| Formula | Symmetry | Method | Result |
|---|---|---|---|
| Ni2MnV3(PO4)6 | P1 | r²SCAN+U | 24 component of the elastic stiffness tensor in Voigt notation -11.3 GPa; 25 component of the elastic stiffness tensor in Voigt notation 1.4 GPa; 26 component of the elastic stiffness tensor in Voigt notation -25.6 GPa; 34 component of the elastic stiffness tensor in Voigt notation -11.1 GPa; 35 component of the elastic stiffness tensor in Voigt notation -16.3 GPa; 36 component of the elastic stiffness tensor in Voigt notation -9.1 GPa |
| monoclinic Tl3Cr2PaSe6 | C2/m | r²SCAN+rVV10 | net spin moment 0.67 Bohr magnetons per atom |
| rhombohedral Ag2GaAl4 | R-3m | DFT-r2SCAN | N_4d(EF) of Ag in states/(eV·Ag atom) 0.064; N_4s(EF) of Ga in states/(eV·Ga atom) 0.092; N_4p(EF) of Ga in states/(eV·Ga atom) 0.35; N_3p(EF) of Al in states/(eV·Al atom) 0.24 |
| orthorhombic Y5Si2Sb2 | Cmce | r²SCAN+rVV10 | g(EF) 0.70 per eV per atom |